{"formula": "NH3 on Ru(0001) in the presence of preadsorbed Cp (1.9 × 10¹⁴ cm⁻²)", "case": "1.59 nm² cell", "xc": "rev-vdW-DF2", "remark": "this method missed its lab check on clean surfaces; the clean surface's cell may differ in width", "adsorption energy penalty vs. the clean surface (positive = weaker binding) [eV]": 0.37}
{"formula": "SiH3 adsorbed on Mo(110) precovered with 1.7 (CH3)3CN per nm²", "case": "1.75 nm² cell", "xc": "r²SCAN+rVV10//rev-vdW-DF2", "remark": "the same calculation in rev-vdW-DF2 missed its lab check on clean surfaces; an adsorbed state may be short-lived; the clean surface's cell may differ in width", "adsorption energy penalty vs. the clean surface (positive = weaker binding) [eV]": -0.08}
{"formula": "RhCp(CO)2 adsorbed on Rh(111) precovered with 5.1 O per nm²", "case": "1.57 nm² cell", "xc": "rev-vdW-DF2", "remark": "this method missed its lab check on clean surfaces; it may split as it lands", "adsorption energy penalty vs. the clean surface (positive = weaker binding) [eV]": 0.44}